According to r2SCAN, amorphous W64B20N16 with one W atom replaced by B (average over sites) (remark: a learned potential made the glass) has a Bader charge of B of -0.33 e, a Bader volume of B of 8.9 Å³, a magnetic moment of B of 0 μB and a distance from B to its nearest atom of 1.84 Å.
According to r2SCAN, the B_N–Mg_B center in hexagonal BN (at the measured lattice, charge -1, atom: B with 3 B at 1.62 to 1.87 Å, part of the defect) (remark: leaves out electrons in basins with no nucleus) has a Bader charge of B (ground state) of -0.10 e and a change in the Bader charge of B (from the perfect crystal) of -2.32 e.
At the r²SCAN on r²SCAN+rVV10 geometries level, a B atom (in BCl; bonded to Cl, and to 2 O of the surface) of the adsorbed product of the step O-H* + O-BCl2* → (O)2BCl* + HCl (earlier: BCl3 binds at O-H and loses Cl as HCl) on non-crystalline InGaZnO4 carrying 6.9 OH per nm² of surface (0.86 nm⁻² coverage) (remark: one small patch, and a learned potential made the glass; the surface is metastable, as it has a lower form; the product may have lower forms) shows a Bader charge of B (ground state) of 2.26 e, a Bader charge of B (with the core hole, counting its charge) of 1.65 e and an adsorbate's gain of Bader electrons with the core hole (which overstates the charge transfer) of 0.96.
At the r2SCAN level, B diffusing interstitially in Ta in Im-3m, No. 229 (highest-energy TS for 3D migration, B neighbors: 4 Ta) shows a Bader charge of B of -1.47 e and a Bader volume of B of 11.6 Å³.
According to r2SCAN, B at a vacancy trap on the Ru sublattice of RuO2 in P42/mnm, No. 136 (B in 3-fold O coordination) (remark: run without spin, though r2SCAN would give the crystal moments) has a Bader charge of B of 2.38 e and a Bader volume of B of 1.6 Å³.
At the r2SCAN level, B on Mg's site next to a vacancy of O in MgO in Fm-3m (charge +1, atom: B with 2 O at 1.43 Å and 3 Mg at 2.37 to 2.45 Å, part of the defect) shows a Bader charge of B (ground state) of 0.84 e.
At the r2SCAN level, the B_Ga–Li_Ga center in wurtzite GaN in P63mc, No. 186 (charge -2, atom: B with 4 N at 1.55 to 1.71 Å, part of the defect) shows a Bader charge of B (ground state) of 2.17 e.
At the r2SCAN level, B at a vacancy trap on the Si sublattice of CoSi2 in Fm-3m, No. 225 (B adjacent to 4 Co and 3 Si) shows a Bader charge of B of -0.26 e and a Bader volume of B of 9.2 Å³.